LuSc2TaO7 [C222_1, No. 20] by DFT (PBE) (remark: doubtful: it includes the strain energy of another functional's geometry) -> E_form -3.29 eV atom⁻¹
Al3V3C4O4 [Pm, No. 6] by DFT (PBE) -> E_form -1.01 eV atom⁻¹
ζ-Nb4C3 by DFT (PBEsol) -> E_form -0.62 eV atom⁻¹
TiVCo2Si2 [P21/m] by DFT (PBEsol) (remark: doubtful: it includes the strain energy of another functional's geometry) -> E_form -0.76 eV atom⁻¹